Computed values

- CaRhAlSi2 (I-4m2): r2SCAN bare Drude plasma energy 4.09 eV, smallest principal Drude plasma energy ħω_p 3.29 eV, lowest plasmon energy 17.00 eV, total solar absorptance of an opaque surface 49 %, daylight transmittance of a 10 nm film 27 %, width of the hyperbolic region 0.00 eV
- tetragonal yttrium magnesium platinum silicide (Y2MgPt3Si4) (P-4m2): r2SCAN bare Drude plasma energy 4.79 eV, smallest principal Drude plasma energy ħω_p 3.07 eV, lowest plasmon energy 17.46 eV, total solar absorptance of an opaque surface 45 %, daylight transmittance of a 10 nm film 35 %, width of the hyperbolic region 0.00 eV
- La3Ni4Ga7 (C2/m): r2SCAN bare Drude plasma energy 3.07 eV, smallest principal Drude plasma energy ħω_p 2.30 eV, lowest plasmon energy 13.69 eV, plasmonic quality factor −ε1/ε2 at 633 nm 0.29, total solar absorptance of an opaque surface 38 %, daylight transmittance of a 10 nm film 24 %
- tetragonal barium silver gallium germanide (Ba2AgGa3Ge4) (P-4m2): r2SCAN bare Drude plasma energy 4.46 eV, smallest principal Drude plasma energy ħω_p 1.45 eV, lowest plasmon energy 12.17 eV, total solar absorptance of an opaque surface 42 %, daylight transmittance of a 10 nm film 21 %, width of the hyperbolic region 0.31 eV
- orthorhombic intermetallic Zr6AgBi (Fmmm): r2SCAN bare Drude plasma energy 3.20 eV, smallest principal Drude plasma energy ħω_p 2.21 eV, lowest plasmon energy 16.07 eV, total solar absorptance of an opaque surface 42 %, daylight transmittance of a 10 nm film 24 %, width of the hyperbolic region 0.00 eV
- Mg4Ag2ZnGa2 (P-1): r2SCAN bare Drude plasma energy 5.44 eV, smallest principal Drude plasma energy ħω_p 4.89 eV, lowest plasmon energy 11.41 eV, plasmonic quality factor −ε1/ε2 at 633 nm 0.66, total solar absorptance of an opaque surface 24 %, daylight transmittance of a 10 nm film 13 %
- tetragonal AsCaRu2Si (I4mm): r2SCAN bare Drude plasma energy 3.82 eV, smallest principal Drude plasma energy ħω_p 3.70 eV, lowest plasmon energy 19.61 eV, total solar absorptance of an opaque surface 53 %, daylight transmittance of a 10 nm film 30 %, width of the hyperbolic region 0.00 eV
- tetragonal intermetallic Ta2MnRh (P4/mmm): r2SCAN bare Drude plasma energy 5.01 eV, smallest principal Drude plasma energy ħω_p 4.04 eV, lowest plasmon energy 16.31 eV, total solar absorptance of an opaque surface 40 %, daylight transmittance of a 10 nm film 15 %, width of the hyperbolic region 0.00 eV
- monoclinic scandium cobalt silicide (ScCo2Si3) (C2/m): r2SCAN bare Drude plasma energy 2.80 eV, smallest principal Drude plasma energy ħω_p 1.56 eV, lowest plasmon energy 19.35 eV, total solar absorptance of an opaque surface 49 %, daylight transmittance of a 10 nm film 25 %, width of the hyperbolic region 0.05 eV
- monoclinic zirconium indium nitride (Zr3InN) (C2/m): r2SCAN bare Drude plasma energy 2.06 eV, smallest principal Drude plasma energy ħω_p 1.83 eV, lowest plasmon energy 14.27 eV, total solar absorptance of an opaque surface 45 %, daylight transmittance of a 10 nm film 23 %, width of the hyperbolic region 0.00 eV
- Co2GaGe2 (P-3m1): r2SCAN bare Drude plasma energy 3.99 eV, smallest principal Drude plasma energy ħω_p 3.10 eV, lowest plasmon energy 19.42 eV, total solar absorptance of an opaque surface 49 %, daylight transmittance of a 10 nm film 27 %, width of the hyperbolic region 0.00 eV
- hexagonal intermetallic NdAgSn (P63mc): r2SCAN bare Drude plasma energy 1.61 eV, smallest principal Drude plasma energy ħω_p 1.11 eV, lowest plasmon energy 12.62 eV, total solar absorptance of an opaque surface 49 %, daylight transmittance of a 10 nm film 22 %, width of the hyperbolic region 0.00 eV
- Y6C2O2N (C2/m): r2SCAN bare Drude plasma energy 2.79 eV, smallest principal Drude plasma energy ħω_p 2.60 eV, lowest plasmon energy 12.03 eV, total solar absorptance of an opaque surface 67 %, daylight transmittance of a 10 nm film 54 %, width of the hyperbolic region 0.00 eV
- orthorhombic intermetallic SrCaAu2 (Amm2): r2SCAN bare Drude plasma energy 4.40 eV, smallest principal Drude plasma energy ħω_p 3.87 eV, lowest plasmon energy 2.33 eV, width of the transparency window above the plasmon 0.00 eV, plasmonic quality factor −ε1/ε2 at 633 nm 0.80, total solar absorptance of an opaque surface 41 %
- monoclinic intermetallic SrAg3In (Cm): r2SCAN bare Drude plasma energy 4.39 eV, smallest principal Drude plasma energy ħω_p 3.62 eV, lowest plasmon energy 8.20 eV, plasmonic quality factor −ε1/ε2 at 633 nm 1.1, total solar absorptance of an opaque surface 30 %, daylight transmittance of a 10 nm film 34 %
- NiPt2Zn8 (Immm): r2SCAN bare Drude plasma energy 5.85 eV, smallest principal Drude plasma energy ħω_p 4.64 eV, lowest plasmon energy 13.73 eV, plasmonic quality factor −ε1/ε2 at 633 nm 0.57, total solar absorptance of an opaque surface 32 %, daylight transmittance of a 10 nm film 25 %